Calculated properties

With PBEsol, we obtain for Fe<sub>4</sub>LiP<sub>4</sub>U (space group Cmmm, #65) a formation energy of -0.80 eV per atom.
Calculations on Cd₆SSeTe₄ (space group Cm) with MN12-SX yield a calculated widest gap near the Fermi level of 1.263 eV and a calculated gap between filled and empty levels of 1.263 eV.
With r2SCAN, we obtain for phosphorus substituting for sulfur in CuIn₂AsS₂ (space group I-4m2) (1 out of 10) a substitution energy of 1.32 eV.
Calculations on a Ni<sub>4</sub>Sb<sub>2</sub>Y(100) slab (space group P4<sub>2</sub>/mnm, #136) (t<sub>film</sub> = 7.4 Å) with r²SCAN+rVV10 yield a work function of 4.62 eV.
With r2SCAN, we obtain for a neutral phosphorus vacancy defect in ordered InP<sub>0.5</sub>As<sub>0.5</sub> (space group P3m1, #156) (calculated in a cell of 36 atoms) a mean outward shift of the defect site's first shell of neighbours of -0.221 Å and a largest shift of a host atom of 0.687 Å.
With rev-vdW-DF2, we obtain for cadmium substituting for zinc in AuGa<sub>2</sub>Sc<sub>4</sub>Zn (space group R-3m, #166) (on 1 of 4 sublattice sites) (remark: doubtful: it includes the strain energy of another functional's geometry) a substitution energy of 0.32 eV.
Calculations on PuRu (space group Pm-3m, #221) with LDA (remark: doubtful) yield a density of states within about 0.2 eV of the Fermi level of 2.487 states/eV per atom, a mean Fermi velocity of 1.632 10⁵ m/s, a spin polarisation near the Fermi level of 79.03 % and a largest spin moment on one atom of 4.296 μB.
With rigid-ion Morse (force field), we obtain for ordered ZnSi<sub>0.25</sub>Ge<sub>0.75</sub>O<sub>3</sub> (space group R3, #146) a volume of 9.3 Å³ per atom.
Calculations on Te substituting for S (site 1 of 2) in Sc4SiS3 (space group I4/mmm) (1 in 12) with HSE06 yield a density of states within about 0.4 eV of the Fermi level of 0.304 states/eV per atom.
With optB88-vdW, we obtain for ordered Hf<sub>0.5</sub>Zr<sub>0.5</sub>Se<sub>1.25</sub>Te<sub>0.75</sub> (space group P3m1, #156) a density of states within about 0.4 eV of the Fermi level of 0.246 states/eV per atom.
Calculations on the (11-20) surface of CaNbB4 (space group P6/mmm) (4.6 Å film) with LDA (remark: doubtful: it includes the strain energy of another functional's geometry) yield a surface energy of 3.08 J/m².
Calculations on a neutral indium vacancy defect (site 4 of 4) in In<sub>9</sub>Mg<sub>2</sub>Sn (space group P4/mmm, #123) (calculated in a cell of 24 atoms) with r2SCAN yield a mean outward shift of the defect site's first shell of neighbours of -0.081 Å and a largest shift of a host atom of 0.276 Å.
Calculations on Ag substituting for Mo in TaMoN (space group P4/nmm) (25% Ag) with rev-vdW-DF2 yield a density of states within about 0.4 eV of the Fermi level of 0.431 states/eV per atom.
With HSEsol, we obtain for GeRh<sub>2</sub>Zn (space group Fm-3m, #225) a density of states within about 0.4 eV of the Fermi level of 0.328 states/eV per atom.
With r2SCAN, we obtain for a (001)-oriented surface of BaWO<sub>4</sub> (barium tungstate) (space group P2<sub>1</sub>/m, #11) (t<sub>film</sub> = 7.3 Å) a calculated band gap of 2.95 eV.
Calculations on a CoMo<sub>3</sub>Ni<sub>2</sub>Si<sub>3</sub>(010) slab (space group Imm2, #44) (t<sub>film</sub> = 8.1 Å) with LDA (remark: doubtful: it includes the strain energy of another functional's geometry) yield a surface energy of 2.22 J/m².
Calculations on Sn4S3Se4Te (space group Pm) with r²SCAN+D3(BJ) yield a lattice constant a of 6.561 Å, a lattice constant b of 3.804 Å and a lattice constant c of 12.55 Å.
Calculations on Zn substituting for Ga (next to 1 In, 1 S and 2 Se) in a sheet of In3GaSe3S (1 in 4) with PBEsol yield a net spin moment of the cell of 1 μB and a largest spin moment on one atom of 0.115 μB.
Calculations on the (100) surface of VPd7 (space group I4/mmm) (7.7 Å film) with r2SCAN yield a mean distance to the nearest neighbour of 2.581 Å, a distance between the film's outermost nuclei of 6.091 Å and a shortest distance between two atoms of 2.424 Å.
With HSE12s, we obtain for Co<sub>3</sub>FeNi<sub>2</sub> (space group C2/m, #12) a density of states within about 0.2 eV of the Fermi level of 0.283 states/eV per atom, a spin polarisation near the Fermi level of -33.19 % and a largest spin moment on one atom of 3.345 μB.
Calculations on the (110) surface of HfZr2Zn3 (space group P4/mmm) (7.0 Å film) with HSE06 yield a work function of 4.30 eV.
Calculations on the (110) surface of Ti3CoZn2 (space group P4/mmm) (8.5 Å film) with r2SCAN yield a density of states within about 0.2 eV of the Fermi level of 0.605 states/eV per atom, a spin polarisation near the Fermi level of 9.53 % and a largest spin moment on one atom of 1.600 μB.
With HSE06, we obtain for AgSbS2 (space group Pnma) a formation energy of -0.22 eV per atom. As measured, AgSbS2 (phase not stated) has a formation enthalpy of -103 kJ/mol (298 K, EMF).
Calculations on the (111) surface of YbIn3 (space group Pm-3m) (10.5 Å film) with HSE06 (remark: doubtful: it includes the strain energy of another functional's geometry) yield a surface energy of 0.66 J/m².
Calculations on As<sub>3</sub>Sc<sub>8</sub>Se<sub>4</sub> (space group C2/m, #12) with r²SCAN+D3(BJ)-ATM yield a formation energy of -1.66 eV per atom.
With HSE06, we obtain for antimony substituting for tellurium (3-fold site) in AgBaTe<sub>3</sub>Y (space group Cmcm, #63) (on 1 of 18 sublattice sites) a calculated widest gap near the Fermi level of 1.163 eV and a calculated gap between filled and empty levels of 0.000 eV.
Calculations on CuIn (space group I4/m) with r2SCAN yield a lattice constant a of 9.396 Å and a lattice constant c of 3.458 Å.
Calculations on an AgAlCo<sub>2</sub>(11-20) slab (space group P-6m2, #187) (t<sub>film</sub> = 6.7 Å) with PBEsol yield a density of states within about 0.2 eV of the Fermi level of 1.046 states/eV per atom, a spin polarisation near the Fermi level of -44.16 % and a largest spin moment on one atom of 1.469 μB.
Calculations on a BiPd<sub>4</sub>Pt(100) slab (space group C2/m, #12) (t<sub>film</sub> = 9.3 Å) with MS0 (remark: doubtful: it includes the strain energy of another functional's geometry) yield a surface energy of 1.08 J/m².
With PBEsol, we obtain for an ordered Ge<sub>0.4</sub>Si<sub>0.6</sub>(110) slab (space group C2/c, #15) (H-capped slab of thickness 4.7 Å) an electron affinity of 2.83 eV.
Calculations on ordered NbMo<sub>0.75</sub>W<sub>0.25</sub>B (space group Cm, #8) with r2SCAN yield a density of 9.518 g/cm³, a mean distance to the nearest neighbour of 2.262 Å, a lattice constant a of 6.511 Å, a lattice constant b of 6.345 Å, a lattice constant c of 7.662 Å and a β of the conventional cell of 102.2 °.
With HSE06, we obtain for an Al<sub>2</sub>AsB<sub>2</sub>N<sub>3</sub>(010) slab (space group Cm, #8) (t<sub>film</sub> = 5.3 Å) a calculated band gap of 2.24 eV.